DFT results

At the r2SCAN level, an O atom (neighbours Ga at 1.81 Å (which has 4 O), Ga at 1.84 Å (3 O), Zn at 2.03 Å (5 O); 3.06 Å from the defect) at an O vacancy holding one H (charge 0; as H on metal; the missing O was bonded to 2 Ga and 1 Zn; nearest metals Ga at 1.8 Å, Ga at 2.0 Å, Zn at 2.4 Å, Ga at 3.6 Å and Ga at 3.7 Å) in amorphous Ga-Zn oxide (Ga:Zn = 1:1) (remark: a learned potential made the glass; this form is never the stable one in HSE06) shows a net s spin on the atom (in its PAW sphere) of 0.005 electrons and a net p spin on the atom (in its PAW sphere) of 0.056 electrons. According to r2SCAN, an In atom (neighbours O at 2.07, 2.09, 2.10, 2.17 and 2.38 Å; nearest metal Ga at 3.17 Å; 2.52 Å from the defect) at an O vacancy (charge +1; the missing O was bonded to 2 In and 2 Zn; nearest metals Zn at 1.9 Å, Zn at 2.0 Å, In at 2.4 Å, In at 2.5 Å and Ga at 3.3 Å) in non-crystalline In–Ga–Zn oxide with [In]:[Ga]:[Zn] = 2:1:1 (remark: a learned potential made the glass; it may ionize in a larger cell; this form is never the stable one in HSE06) has a net s spin on the atom (in its PAW sphere) of 0.007 electrons, a net p spin on the atom (in its PAW sphere) of -0.001 electrons and a net d spin on the atom (in its PAW sphere) of 0.000 electrons. According to HSE06 on r2SCAN geometries, an H atom (neighbours Ga at 1.59 Å (which has 3 O), Zn at 2.02 Å (4 O); nearest O at 2.46 and 2.69 Å) at an O vacancy holding one H (charge 0; as H on metal; the missing O was bonded to 2 In, 1 Ga and 1 Zn; nearest metals Zn at 2.0 Å, Ga at 2.2 Å, In at 2.6 Å, In at 2.9 Å and Ga at 3.2 Å) in amorphous InGaZnO4 of low density (4.75 g/cm³) (remark: a learned potential made the glass; this form is never the stable one in HSE06) has a net s spin on the atom (in its PAW sphere) of 0.002 electrons. According to HSE06 on r2SCAN geometries, an In atom (neighbours O at 2.06, 2.08, 2.14, 2.23, 2.30 and 2.32 Å; nearest metal Zn at 3.01 Å; 4.32 Å from the defect) at an O vacancy holding two H (charge +1; as two H on metals; the missing O was bonded to 4 Zn; nearest metals Zn at 1.8 Å, Zn at 2.1 Å, Zn at 2.5 Å, Zn at 2.8 Å and Ga at 3.4 Å) in non-crystalline In–Ga–Zn oxide with [In]:[Ga]:[Zn] = 1:3:6 (remark: a learned potential made the glass; the structure isn't a minimum in HSE06; this form is never the stable one in HSE06) has a net s spin on the atom (in its PAW sphere) of -0.004 electrons, a net p spin on the atom (in its PAW sphere) of -0.001 electrons and a net d spin on the atom (in its PAW sphere) of 0.003 electrons. At the LAK on r2SCAN geometries level, a Ga atom (neighbours O at 1.84, 1.87 and 1.87 Å; nearest metal In at 3.03 Å; 1.81 Å from the defect) with the most spin in its sphere at an O vacancy (charge +1; the missing O was bonded to 2 Ga and 1 Zn; nearest metals Ga at 1.8 Å, Ga at 1.9 Å, Zn at 2.2 Å, Zn at 3.6 Å and Zn at 3.7 Å) in non-crystalline In–Ga–Zn oxide with [In]:[Ga]:[Zn] = 1:4:1 (remark: a learned potential made the glass; this form is never the stable one in HSE06) shows a net s spin on the atom (in its PAW sphere) of 0.069 electrons, a net p spin on the atom (in its PAW sphere) of 0.081 electrons and a net d spin on the atom (in its PAW sphere) of 0.006 electrons. At the LAK on r2SCAN geometries level, an O atom (neighbours In at 2.11 Å (which has 3 O), In at 2.19 Å (6 O), In at 2.21 Å (6 O), In at 2.33 Å (6 O); 3.4 Å from the defect) at an O vacancy (charge +1; the missing O was bonded to 3 In and 1 Zn; nearest metals In at 2.2 Å, In at 2.2 Å, Zn at 2.7 Å, In at 2.8 Å and Zn at 3.7 Å) in amorphous In-Ga-Zn oxide (In:Ga:Zn = 10:1:1) (remark: a learned potential made the glass; this form is never the stable one in HSE06) shows a net s spin on the atom (in its PAW sphere) of 0.004 electrons and a net p spin on the atom (in its PAW sphere) of 0.054 electrons. According to HSE06 on r2SCAN geometries, an O atom (neighbours Ga at 1.94 Å (which has 5 O), In at 2.20 Å (5 O), In at 2.23 Å (6 O); H at 1.81 Å; 1.81 Å from the defect) with the most spin in its sphere at an O vacancy holding two H (charge +1; as two H on metals; the missing O was bonded to 1 In and 2 Ga; nearest metals Ga at 1.8 Å, In at 2.4 Å, In at 3.1 Å, Ga at 3.3 Å and Ga at 3.4 Å) in amorphous InGaO_x (In/Ga = 1/2) (remark: a learned potential made the glass; this form is never the stable one in HSE06) has a net s spin on the atom (in its PAW sphere) of 0.014 electrons and a net p spin on the atom (in its PAW sphere) of 0.359 electrons. According to r2SCAN, a Ga atom (neighbours O at 1.82, 1.88 and 1.94 Å; nearest metal Ga at 2.98 Å; 1.71 Å from the defect) with the most spin in its sphere at an O vacancy holding one H (charge 0; as H on metal; the missing O was bonded to 3 Ga; nearest metals Ga at 1.7 Å, Ga at 1.7 Å, Ga at 2.0 Å, Ga at 3.3 Å and Zn at 3.4 Å) in amorphous GaZnO_x (Ga/Zn = 2/1) (remark: a learned potential made the glass; this form is never the stable one in HSE06) has a net s spin on the atom (in its PAW sphere) of 0.155 electrons, a net p spin on the atom (in its PAW sphere) of 0.119 electrons and a net d spin on the atom (in its PAW sphere) of 0.002 electrons. According to LAK on r2SCAN geometries, a Ga atom (neighbours O at 1.86, 1.88, 1.89 and 1.92 Å; nearest metal Ga at 2.99 Å; 3.99 Å from the defect) at an O vacancy holding one H (charge 0; as H on metal; the missing O was bonded to 3 Ga; nearest metals Ga at 1.2 Å, Ga at 1.8 Å, Ga at 2.5 Å, Ga at 3.1 Å and Ga at 3.2 Å) in amorphous Ga2O3 (a-Ga2O3) (remark: a learned potential made the glass; this form is never the stable one in HSE06) has a net s spin on the atom (in its PAW sphere) of 0.002 electrons, a net p spin on the atom (in its PAW sphere) of 0.002 electrons and a net d spin on the atom (in its PAW sphere) of 0.001 electrons. At the LAK on r2SCAN geometries level, an H atom (neighbours Ga at 1.68 Å (which has 3 O), Ga at 1.74 Å (3 O); nearest O at 2.66 and 2.72 Å) at an O vacancy holding one H (charge 0; as H on metal; the missing O was bonded to 3 Ga; nearest metals Ga at 1.9 Å, Ga at 1.9 Å, Ga at 2.0 Å, Ga at 3.3 Å and Ga at 3.3 Å) in non-crystalline In–Ga–Zn oxide with [In]:[Ga]:[Zn] = 1:3:2 (remark: a learned potential made the glass; it may ionize in a larger cell; this form is never the stable one in HSE06) shows a net s spin on the atom (in its PAW sphere) of 0.006 electrons. According to HSE06 on r2SCAN geometries, a Zn atom (neighbours O at 2.01, 2.02, 2.02 and 2.11 Å; H at 1.80 Å; nearest metal Zn at 2.77 Å; 1.8 Å from the defect) at interstitial H (charge 0; as H on metal; nearest metals Zn at 1.8 Å, Zn at 1.8 Å, Zn at 2.4 Å, Zn at 3.0 Å and Zn at 3.1 Å) in amorphous In-Zn oxide (In:Zn = 1:3) (remark: a learned potential made the glass; the structure isn't a minimum in HSE06; this form is never the stable one in HSE06) has a net s spin on the atom (in its PAW sphere) of -0.003 electrons, a net p spin on the atom (in its PAW sphere) of 0.016 electrons and a net d spin on the atom (in its PAW sphere) of 0.038 electrons. At the LAK on r2SCAN geometries level, an H atom (neighbours Zn at 1.68 Å (which has 3 O), In at 1.88 Å (5 O); nearest O at 2.73 and 2.77 Å) at an O vacancy holding one H (charge 0; as H on metal; the missing O was bonded to 3 In and 1 Zn; nearest metals Zn at 1.9 Å, In at 2.2 Å, In at 2.8 Å, In at 3.4 Å and Zn at 3.8 Å) in non-crystalline In–Ga–Zn oxide with [In]:[Ga]:[Zn] = 1:1:2 (remark: a learned potential made the glass; this form is never the stable one in HSE06) shows a net s spin on the atom (in its PAW sphere) of 0.003 electrons. According to HSE06 on r2SCAN geometries, a Ga atom (neighbours O at 1.85, 1.88 and 1.89 Å; nearest metal Zn at 2.91 Å; 1.8 Å from the defect) with the most spin in its sphere at an O vacancy (charge +1; the missing O was bonded to 2 Ga and 2 Zn; nearest metals Ga at 1.8 Å, Zn at 2.0 Å, Zn at 2.2 Å, Ga at 2.3 Å and Ga at 3.2 Å) in amorphous GaZnO_x (Ga/Zn = 5/1) (remark: a learned potential made the glass; this form is never the stable one in HSE06) has a net s spin on the atom (in its PAW sphere) of 0.134 electrons, a net p spin on the atom (in its PAW sphere) of 0.102 electrons and a net d spin on the atom (in its PAW sphere) of 0.008 electrons. According to HSE06 on r2SCAN geometries, an O atom (neighbours Ga at 1.86 Å (which has 3 O), Ga at 1.96 Å (4 O), In at 2.17 Å (6 O), Zn at 2.34 Å (5 O); 3.02 Å from the defect) at an O vacancy (charge +1; the missing O was bonded to 1 In, 2 Ga and 1 Zn; nearest metals Ga at 1.8 Å, Zn at 2.3 Å, Ga at 2.4 Å, In at 2.5 Å and Ga at 3.6 Å) in non-crystalline In–Ga–Zn oxide with [In]:[Ga]:[Zn] = 1:2:1 (remark: a learned potential made the glass; this form is never the stable one in HSE06) has a net s spin on the atom (in its PAW sphere) of 0.005 electrons and a net p spin on the atom (in its PAW sphere) of 0.054 electrons. According to LAK on r2SCAN geometries, a Zn atom (neighbours O at 1.88, 1.92, 2.02 and 2.08 Å; H at 1.74 Å; nearest metal Zn at 2.71 Å; 1.74 Å from the defect) at interstitial H (charge 0; as H on metal; nearest metals Zn at 1.7 Å, Zn at 2.0 Å, In at 3.1 Å, Ga at 3.1 Å and Zn at 3.3 Å) in non-crystalline In–Ga–Zn oxide with [In]:[Ga]:[Zn] = 2:1:2 (remark: a learned potential made the glass; the structure isn't a minimum in HSE06; this form is never the stable one in HSE06) has a net s spin on the atom (in its PAW sphere) of -0.013 electrons, a net p spin on the atom (in its PAW sphere) of -0.006 electrons and a net d spin on the atom (in its PAW sphere) of 0.101 electrons. According to HSE06 on r2SCAN geometries, an In atom (neighbours O at 2.07, 2.10, 2.14 and 2.22 Å; nearest metal Zn at 3.23 Å; 2.11 Å from the defect) at an O vacancy (charge +1; the missing O was bonded to 2 In and 1 Ga; nearest metals Ga at 1.7 Å, In at 2.1 Å, In at 2.4 Å, Ga at 3.4 Å and Zn at 3.5 Å) in non-crystalline In–Ga–Zn oxide with [In]:[Ga]:[Zn] = 3:1:2 (remark: a learned potential made the glass; this form is never the stable one in HSE06) has a net s spin on the atom (in its PAW sphere) of 0.033 electrons, a net p spin on the atom (in its PAW sphere) of 0.021 electrons and a net d spin on the atom (in its PAW sphere) of 0.006 electrons.